First-principles data

1. rhombohedral TiZrCrMo3 (space group R3m): HSE06 hybrid DFT G_Hill 67.99 GPa, modulus of elasticity (Hill average) 184.0 GPa, elastic stiffness coefficient c11 315.6 GPa, elastic stiffness coefficient c12 162.0 GPa, elastic stiffness coefficient c13 159.6 GPa, elastic stiffness coefficient c33 289.7 GPa
2. trigonal AlIn5P6 (space group P-31m): r2SCAN meta-GGA density ρ 5.373 g/cm3, ⟨dNN⟩ 2.675 angstrom, cell length a 6.595 angstrom, cell parameter along the c axis 6.457 angstrom, average distance from Al to its 6 nearest neighbors 2.621 angstrom, average distance from In to its 6 nearest neighbors 2.750 angstrom